Calculated properties

* CoPt, (11-20) film, roughly 8 Å in thickness, a {110} face of the cubic parent, outermost cobalt substituted with nickel: optB88-vdW work function 4.79 eV
* Pd (001) surface, thickness t = 9.7 Å: DFT (PBEsol) work function 5.22 eV; vs experimental value: Pd (Fm-3m): work function = 5.1 eV (approximate value, as contact metal)
* ordered Ba$_{0.1}$Sr$_{0.1}$Ca$_{0.8}$ (110) surface (space group P4/m), thickness t = 12.4 Å: DFT-LDA work function 1.60 eV
* PdNb$_{2}$S$_{3}$Se$_{3}$ (space group Cm), sheet, thickness 1 layer: r2SCAN+D3(BJ) (remark: doubtful) work function 5.50 eV
* KFe$_{2}$As$_{2}$ (101) surface (space group I4/mmm), thickness t = 7.1 Å: DFT (PBE) work function 3.65 eV
* ordered PdGe$_{0.5}$Si$_{0.5}$ (100) surface (space group Pmn2$_{1}$), thickness t = 7.0 Å: DFT-LDA work function 4.84 eV
* ordered NiGe$_{0.5}$Si$_{0.5}$ (100) surface (space group Pmn2$_{1}$), thickness t = 5.1 Å: DFT (PBE) work function 4.51 eV
* Ca2CuO2Br2, sheet: DFT (PBEsol) work function 5.50 eV
* TaAs (100) surface (space group I4$_{1}$md), thickness t = 6.8 Å: DFT (PBE) work function 4.75 eV
* TaC, (001) film, approximately 9 Å thick, with Ti on the outermost Ta sites: DFT (PBEsol) work function 4.13 eV
* TiTa$_{2}$ (0001) surface (space group P$\bar{3}$m1), thickness t = 5.7 Å: DFT (PBE) work function 3.81 eV
* NbWS$_{4}$, sheet: DFT (PBEsol) work function 5.97 eV